harmonic transition-state theory on optB88-vdW//rev-vdW-DF2 run on surface reaction SiH3N(CH3)2(ads) → SiH2N(CH3)2(ads) + H(ads) on Co/Si-terminated CoSi(100) initially covered with CH2CHCH2 at 3.4 per nm², 1.17 nm² cell (remark: the same calculation in rev-vdW-DF2 missed its lab check on clean surfaces' barriers; the barrier may be too high, as the path starts above the reactants' lowest state; the layer rearranges into a higher form than its reference, and a lower one may exist; may be too fast, as any rise to the separated fragments isn't counted) finished: log10 of the reaction probability per collision from the gas (300 °C, if the layer doesn't block it) = -2.8
GGA-PBEsol run on Cl-doped Σ3 (111)[1-10] coherent twin grain boundary of fcc Rh, 1.33 solute atoms per nm² (remark: the same calculation in r2SCAN missed its lab check) finished: segregation energy from its most stable site in bulk Rh (negative if bound) (most stable site) = -0.11 eV
r²SCAN with HSE06 band edges run on MgZn7Se8 [F-43m], As on Mg's site, an ordered alloy (remark: such peaks were too low in GaN) finished: emission peak if radiative (hole capture at charge 0) = 1.03 eV
GGA-PBEsol run on Co [P63/mmc], under a constant hydrostatic tension of 2 GPa, in tension along [0001], other stresses relaxed, stress and strain counted from the hydrostatic state finished: transverse strain (perpendicular to the load and to [2-1-10], at 1% tensile strain) = -0.2 %, transverse strain (perpendicular to the load and to [2-1-10], at 2.5% tensile strain) = -0.5 %, transverse strain (perpendicular to the load and to [2-1-10], at 5% tensile strain) = -0.9 %, transverse strain (perpendicular to the load and to [2-1-10], at 7.5% tensile strain) = -1.3 %, transverse strain (perpendicular to the load and to [2-1-10], at 10% tensile strain) = -1.6 %
PBE0-D3(BJ) on r²SCAN+rVV10 geometries run on organosilicate glass (SiCOH) with CH3/Si = 1 (Si22C22O33H66 model), one Cl2 molecule, at one cell's lowest site, centred 1.91 Å from the nearest atom of the undisturbed glass, closest contact Cl to H 2.68 Å (remark: not checked against measurements; the glass is a bond-switching model; for the intact gas, which may also react with the glass) finished: solution energy (from the free gas, negative if bound) = -0.40 eV
DD-PBE0 on HSE06 geometries run on GaN, complex formed by P at the N position and Be at the Ga position, charge 0, spin 1/2, about Cs symmetry, nucleus: Ga with 4 N at 1.97 to 1.98 Å, 3.14 Å from the atom with the most spin finished: quadrupole coupling eQVzz/h of ⁶⁹Ga = 7.11 MHz, net spin on the atom (in its Voronoi cell) = -0.001 electrons
LAK with a full core hole on r²SCAN geometries run on amorphous In-Ga-Zn oxide (In:Ga:Zn = 4:1:1), O atom (neighbours Ga at 1.88 Å (which has 4 O), Ga at 1.96 Å (4 O), Zn at 2.15 Å (3 O), In at 2.16 Å (5 O); 2.33 Å from the defect) at an O vacancy (charge 0; the missing O was bonded to 2 In, 1 Ga and 1 Zn; nearest metals Zn at 1.7 Å, Ga at 2.0 Å, In at 2.4 Å, In at 2.6 Å and Ga at 3.2 Å), 1 eV broadening, energy scale calibrated to ZnO's measured peak (remark: not checked against measurements; a learned potential made the glass) finished: peak cross-section of the O K-edge absorption (1st of 3 peaks) = 1.06 Mb, peak cross-section of the O K-edge absorption (2nd of 3 peaks) = 0.91 Mb, peak cross-section of the O K-edge absorption (3rd of 3 peaks) = 0.33 Mb
optB88-vdW//rev-vdW-DF2 run on CH3CH(CH3)OH* dissociation to CH3C(CH3)OH* and H* on Ir(111) with 1.9 preadsorbed methylcyclopentadienyl groups per nm², 1.61 nm² cell (remark: the same calculation in rev-vdW-DF2 missed its lab check on clean surfaces' barriers; any barrier to entering the layer is left out) finished: energy of the transition state relative to the gas-phase reactant = 0.03 eV
r2SCAN meta-GGA run on α-Al2O3, complex formed by N at the O position and Ga at the Al position, charge +3 (remark: such values missed their lab check) finished: initial-state O 1s binding-energy shift from the perfect crystal (one atom 2.9 Å from the defect's centre) = 1.39 eV, initial-state O 1s binding-energy shift from the perfect crystal (one atom 3.3 Å from the defect's centre) = 0.89 eV, initial-state O 1s binding-energy shift from the perfect crystal (one atom 3.5 Å from the defect's centre) = 1.37 eV
ωB97M-V/SMD//B3LYP-D4 with 12 explicit outer waters plus a DLPNO-CCSD(T) correction found without them run on the aqueous half-reaction [Sn(HPO4)(OH)3(H2O)2]⁻ + 2 H⁺ + 2 e⁻ ⇌ [Sn(HPO4)(OH)(H2O)]⁻ + 3 H2O, ligand, in any protonation state: phosphate (remark: the method's mean absolute error on like measurements is 0.08 V) finished: standard reduction potential vs SHE = 0.04 V
optB88-vdW//rev-vdW-DF2 run on BH2 adsorbed on Mo(110) precovered with 4.5 N(CH3)2 per nm², 1.12 nm² cell (remark: the same calculation in rev-vdW-DF2 missed its lab check on clean surfaces; the layer rearranges into a higher form than its reference, and a lower one may exist) finished: formation energy (against BH3(g) and H2(g)) = -1.69 eV, change in adsorption energy from the clean surface (positive if weaker) = 0.62 eV
r2SCAN meta-GGA run on amorphous In-Zn oxide (In:Zn = 1:5), H atom (of a hydroxyl; nearest O at 0.982 and 2.87 Å; its O has Zn at 1.98 Å (which has 4 O), Zn at 2.01 Å (4 O), Zn at 2.07 Å (4 O); H at 1.53 Å) at two interstitial H from a split H2 (charge 0; as one H on metal and a hydroxyl; the metals nearest to either H are Zn at 1.7 Å, Zn at 1.7 Å, Zn at 2.3 Å, Zn at 2.4 Å and Zn at 2.6 Å) (remark: such values missed their lab check, which had only other elements; a learned potential made the glass) finished: quadrupole coupling C_Q of ²H = 0.248 MHz, field-gradient asymmetry η = 0.06
PBEsol on r²SCAN geometries run on TiB2 [P6/mmm], Mn diffusion by exchange with a vacancy, on Ti's site, paired with a vacancy of Ti (remark: not checked against measurements; activation energies built on it missed their lab check) finished: migration barrier (within the (001) plane) = 5.70 eV, upper bound on the migration barrier (in all three dimensions) = 8.87 eV, top of the highest hop in which the guest moves (above the lowest guest-vacancy pair) = 3.95 eV
r2SCAN meta-GGA run on ZrSiO4 [I4_1/amd], vacant Zr site, net spin 1 μB at charge -1 and 0 μB at charge -2 (remark: one charge is never the lowest (negative U); from an extrapolated curve; such values missed their lab check) finished: relaxation energy (charge -1, from the geometry of charge -2) = 0.60 eV, Huang Rhys factor (charge -1, from the geometry of charge -2) = 13
CCSD(T)//ωB97X-D3(BJ) run on gas-phase EI fragmentation pathway (SiCl3)2O + e⁻ → SiCl3OSiCl2 + Cl⁺ + 2e⁻, parent molecule: hexachlorodisiloxane (remark: not checked against measurements) finished: thermochemical threshold energy at 0 K = 17.72 eV
DFT-LDA run on NaCl-type GaN with 16.7% Mg and 8.33% Ta substitution on the cation sublattice, stress-free, one quasi-random Ga36Mg8Ta4N48 cell (remark: not checked against measurements) finished: lattice constant a = 4.229 Å